First-principles data

formula & system & functional & remark & Arrhenius activation energy of the reaction from the adsorbed state (250 °C) [eV] & log10 of the rate constant of the reaction from the adsorbed state in s⁻¹ (250 °C) & log10 of the reverse rate constant in s⁻¹ (250 °C) & log10 of the reaction probability per collision (250 °C) \\
\hline
methylated amorphous SiO2 (a model of SiOCH), with 2.8 Si-CH3 and 1.4 OH per nm² & reaction O-H* + SiMe3(NMe2) → O-SiMe3* + HNMe2 (SiMe3(NMe2) = (dimethylamino)trimethylsilane), 1.45 nm² cell, gas at 10 Pa & transition-state theory on HSE06-D3(BJ)//r2SCAN+rVV10 & r2SCAN+rVV10 missed its lab check on sticking probabilities; one patch of a glass that a learned potential made; the slab may have a lower form & 0.64 & 5.7 & -1.3 & -4.9 \\